First-principles data

Compound, System, Method, Remark, Energy difference between substitutional H and the most stable state of H there [eV], Relative stability of the H interstitial (energy above the lowest-energy H state there) [eV]
H diffusion along the coincidence interface of Mo(001) with TiN(001), "8:9 surface unit cells, twist angle 45°, in-plane strain in TiN of -0.7% and -0.7%", RPBE, the same calculation in r2SCAN missed its lab check; an idealized interface, 0.27, 0.00
bulk diffusion of hydrogen in bcc tungsten, -, PBEsol, the same calculation in r2SCAN missed its lab check, 2.12, 0.00